Computed values

[r²SCAN] SrCaAu2Ga2 (space group #164): density of states within about 0.2 eV of the Fermi energy = 0.502 states/eV per atom